DFT results

Crystal, Symmetry, System, Theory, Remark, Result
Ni4Ag5Sn3, #156, -, PW91, doubtful: it includes the strain energy of another functional's geometry, formation enthalpy 0.08 eV per atom
ThReB4, #65, +2% isotropic strain within the (001) plane, DFT-r2SCAN, -, N(E) within ~0.4 eV of E_F 0.253 states/eV per atom; E_strain 14.06 meV/atom; mean in-plane stress (negative in compression) 9.708 GPa